Computed values

1. NiAu₂ [I4/mmm]: GGA-PBEsol lowest Γ-point phonon frequency excluding acoustic modes (imaginary reported as negative) 86.28 1/cm
2. PtBiS [P2₁3]: PET-MAD-S 1.6 (machine-learned potential) lowest Γ-point phonon frequency excluding acoustic modes (imaginary reported as negative) 51.99 1/cm
3. La2AsTe [P4/mmm]: GGA-PBEsol lowest Γ-point phonon frequency excluding acoustic modes (imaginary reported as negative) 62.48 1/cm
4. Sn₄S₅ [I4/m]: GGA-PBEsol lowest Γ-point phonon frequency excluding acoustic modes (imaginary reported as negative) 67.65 1/cm
5. CaNi₄Ge₆ [I4̄2m]: GGA-PBEsol lowest Γ-point phonon frequency excluding acoustic modes (imaginary reported as negative) 55.49 1/cm
6. PtCu₆ [R3̄]: GGA-PBEsol lowest Γ-point phonon frequency excluding acoustic modes (imaginary reported as negative) 118.8 1/cm
7. YZnSbO [P4/nmm]: GGA-PBEsol lowest Γ-point phonon frequency excluding acoustic modes (imaginary reported as negative) 57.69 1/cm
8. Hf₅Se₄ [I4/m]: GGA-PBEsol lowest Γ-point phonon frequency excluding acoustic modes (imaginary reported as negative) 74.79 1/cm
9. Ru₂Co₃Ni [P3m1]: GGA-PBEsol lowest Γ-point phonon frequency excluding acoustic modes (imaginary reported as negative) 84.64 1/cm
10. MgMo₄Ir₅ [P4/mmm]: SevenNet-l3i5 (machine-learned potential) lowest Γ-point phonon frequency excluding acoustic modes (imaginary reported as negative) 45.52 1/cm
11. NbSiC₂ [Pmn2₁]: PET-OMat-S (machine-learned potential) lowest Γ-point phonon frequency excluding acoustic modes (imaginary reported as negative) 123.1 1/cm
12. CoPS [Pca21]: SevenNet-0 (machine-learned potential) lowest Γ-point phonon frequency excluding acoustic modes (imaginary reported as negative) 133.1 1/cm
13. TiFe2Rh [F-43m]: PET-OMat-S (machine-learned potential) lowest Γ-point phonon frequency excluding acoustic modes (imaginary reported as negative) 201.5 1/cm
14. Mg₃RhCu₂In₃ [P6̄2m]: GGA-PBEsol lowest Γ-point phonon frequency excluding acoustic modes (imaginary reported as negative) 40.00 1/cm
15. CaPtGe [P6̄2m]: PET-OMat-S (machine-learned potential) lowest Γ-point phonon frequency excluding acoustic modes (imaginary reported as negative) 61.98 1/cm
16. Ti₂Pt₃ [Cmcm]: GGA-PBEsol lowest Γ-point phonon frequency excluding acoustic modes (imaginary reported as negative) 62.54 1/cm
17. Ga2TeS [C2/m]: rVV10 lowest Γ-point phonon frequency excluding acoustic modes (imaginary reported as negative) 52.03 1/cm
18. SrPb₂Te₃ [P3̄m1]: MACE-MPA-0 (machine-learned potential) lowest Γ-point phonon frequency excluding acoustic modes (imaginary reported as negative) 40.36 1/cm
19. CoPtNi2Si5 [P3m1]: MACE-MPA-0 (machine-learned potential) lowest Γ-point phonon frequency excluding acoustic modes (imaginary reported as negative) 57.57 1/cm
20. Co5Pt6Ni [Immm]: EAM (force field) lowest Γ-point phonon frequency excluding acoustic modes (imaginary reported as negative) 71.22 1/cm
21. YPt₂Al [R3̄m]: SevenNet-l3i5 (machine-learned potential) lowest Γ-point phonon frequency excluding acoustic modes (imaginary reported as negative) 84.59 1/cm
22. Zr₅MnSb₂ [I4/mcm]: SevenNet-0 (machine-learned potential) lowest Γ-point phonon frequency excluding acoustic modes (imaginary reported as negative) 61.14 1/cm
23. PdAu₂Al₆ [Immm]: PET-OMat-S (machine-learned potential) lowest Γ-point phonon frequency excluding acoustic modes (imaginary reported as negative) 52.14 1/cm
24. ordered FeGa₀.₂Al₀.₈ [P4/mmm]: GGA-PBEsol lowest Γ-point phonon frequency excluding acoustic modes (imaginary reported as negative) 104.4 1/cm
25. RhPd₄Ni₄ [I4/mmm]: GGA-PBEsol lowest Γ-point phonon frequency excluding acoustic modes (imaginary reported as negative) 105.8 1/cm
26. YGaSe₂ [R3̄m]: PET-OMat-S (machine-learned potential) lowest Γ-point phonon frequency excluding acoustic modes (imaginary reported as negative) 55.38 1/cm
27. CsH₂I [Pmmn]: PET-OMat-S (machine-learned potential) lowest Γ-point phonon frequency excluding acoustic modes (imaginary reported as negative) -127.0 1/cm
28. LaYCu₂O₄ [P3̄m1]: MACE-MPA-0 (machine-learned potential) lowest Γ-point phonon frequency excluding acoustic modes (imaginary reported as negative) 46.66 1/cm
29. Sc2FeCo3 [P63/mmc]: GGA-PBEsol lowest Γ-point phonon frequency excluding acoustic modes (imaginary reported as negative) 110.2 1/cm
30. ScAg₈ [I4/mmm]: GGA-PBEsol lowest Γ-point phonon frequency excluding acoustic modes (imaginary reported as negative) 90.85 1/cm
31. SrMg₂H₆ [P3̄1m]: PET-OMat-S+D3(BJ) (machine-learned potential) lowest Γ-point phonon frequency excluding acoustic modes (imaginary reported as negative) 104.6 1/cm
32. HfV₆Ge₆ [P6/mmm]: PET-MAD-S 1.6 (machine-learned potential) lowest Γ-point phonon frequency excluding acoustic modes (imaginary reported as negative) 102.2 1/cm